[DFT-r2SCAN] GaAl(BO3)2 (P2/c): bulk modulus = 221 GPa
[r²SCAN+rVV10] Sc3Hf4N8 (R-3m): mean surface energy of the equilibrium shape = 1.20 J/m², share of the equilibrium shape on its main form of face = 57 %, flatness of the equilibrium shape = 2.86, elongation of the equilibrium shape = 1, sphericity of the equilibrium shape = 0.73, formation energy of a 5 nm particle = -1.860 eV per atom